| Compound | Symmetry | Functional | Calculated VBM–CBM gap [eV] |
|---|---|---|---|
| PtBaCl5 | P-4m2 | HSE | 0.34 |